DFT results

Calculations on NdP₃O₉ (C222₁) with r²SCAN yield an energy of formation of -2.71 eV per atom.